Calculations on a free-standing (001) slab of monoclinic (P21/c) Hf0.5Zr0.5O2 with 5 cation layers (Hf and Zr ordered on alternating planes, unpassivated) with r²SCAN+rVV10 (remark: not checked against measurements) yield an E_surf (mean of both faces) of 1.9 J/m^2, a relative energy ΔE referenced to monoclinic P21/c bulk of 636.4 meV per cation, a polymorph energy of the bulk from which the slab was cut, measured from the monoclinic (P21/c) bulk of 0.4 meV per cation and a magnitude of the vacuum-level step across the film of 0.06 eV.

With HSE06 on r²SCAN+rVV10 geometries, we obtain for a t-HfO2 (112) slab in vacuum (P42/nmc, 8 cation layers) (clean surfaces, biaxial strain ε = -1.5%, indices of the 3.6 × 3.6 × 5.2 Å bulk cell) (remark: not checked against measurements; it may have no barrier to the lower form; only metastable) an E_surf (mean of both faces, relative to the equally strained crystal) of 1.6 J/m^2, a total energy minus that of the strain-free bulk P21/c structure of 610.7 meV per cation and a magnitude of the vacuum-level step across the film of 0.00 eV.

Calculations on a free-standing (110) film of 6 cation layers cut from tetragonal (P42/nmc) ZrO2 (indexed on a 3.6 × 3.6 × 5.2 Å cell, with 1 × (O added as a peroxide) on each face per 26 Å² cell) with PBEsol on r²SCAN+rVV10 geometries (remark: not checked against measurements; it may have no barrier to the lower form; only metastable) yield an E_surf (mean of both faces, relative to the crystal and free O2 at 0 K) of 1.7 J/m^2, a relative energy ΔE taking the bulk m-phase (P21/c) and isolated O2 at 0 K as zero of 535.4 meV per cation, a surface peroxide formation energy E_f per extra O atom (bare slab reference, O2 reservoir, negative if favorable) of -0.272 eV and a magnitude of the vacuum-level step across the film of 0.00 eV.

Calculations on a free-standing (112)-oriented anatase TiO2 film (I41/amd, 6 cation layers thick) (after adsorption of 3 HF per 29 Å² on each of the two surfaces) with LDA on r²SCAN+rVV10 geometries (remark: not checked against measurements) yield an E_surf (mean of both faces, relative to the crystal and free HF at 0 K) of -1.3 J/m^2 and an E_ads per HF on the clean slab (negative if exothermic) of -1.450 eV.